## RbAgHgSe2 (C2/m)
HSE06 results
theoretical Eg: 0.8 eV